Simulation summary

crystal & space group & case & expt. & method & remark & result \\
\hline
orthorhombic AgSn$_5$ & Cmmm, No. 65 & (010) surface, 14.7 Å thin film & - & WC & doubtful: it includes the strain energy of another functional's geometry & surface energy σ 0.43 J/m^2 \\
monoclinic InGa$_3$Al$_2$P$_6$ & C2, No. 5 & - & - & PBEsol & - & longitudinal wave speed c$_L$ in a polycrystal 6.219 km s⁻¹; transverse acoustic velocity v$_T$ in polycrystalline form 3.524 km s⁻¹; Debye temperature from elastic wave velocities 422.6 K \\
zinc-blende ZnS & F$\bar{4}$3m, No. 216 & - & band gap 3.54 eV (zincblende, 300 K, direct) & MS0 & - & computed widest gap in the density of states around E$_F$ 2.757 eV; computed energy separation between the highest filled and lowest empty states 2.757 eV \\
Zr2Nb2WC5 & Cm & - & - & HSE06 & - & density of states N(E) averaged over approximately E$_F$ ± 0.4 eV 0.234 states/eV per atom \\
orthorhombic EuCrO$_3$ & - & (001) surface, 8.0 Å thin film & - & HSE06 & not the ground state; doubtful: it includes the strain energy of another functional's geometry & surface energy σ 1.47 J/m^2 \\
cubic magnesium silicide (Mg$_2$Si) & Fm$\bar{3}$m, No. 225 & Nb-on-Mg substitution, 6.25% Nb-doped & - & r²SCAN & doubtful: the moment doesn't fit the electron count, so bands are partly filled on this k-mesh & computed energy separation between the highest filled and lowest empty states 0.000 eV \\
Li2Ba2SbBi & P-6m2 & (11-20) surface, 9.8 Å film & - & HSE06 & - & nearest-neighbor distance averaged over all atoms 2.977 Å; separation of the film's two opposite outermost atomic planes 7.478 Å; separation of the closest pair of atoms 2.645 Å \\
Mo4C3Si & Pmm2 & In substituting for Si, 1 in 4 & - & PBEsol & - & ΔE$_{sub}$ 4.54 eV \\